First-principles data

compound & case & method & remark & charge state stable throughout the band gap of GaAs [e] \\
\hline
V_O–2H complex near the Al2O3/As-terminated GaAs(001) interface & interface 1 (upper GaAs(001), As-terminated, against Al2O3) + 1.8 Å into a-Al2O3 & HISS & one site in one model; shallow levels aren't counted & 0.00 \\
V_O defect in the interface region of HfO2 on GaAs(110) & 4.2 Å deep in a-HfO2 from interface 1 (top (110) surface of GaAs), 4-fold Hf-coordinated site & HSE & one site in one model; shallow levels aren't counted; the defect moves or rebonds away from this site; a lower structure may be missing & 2 \\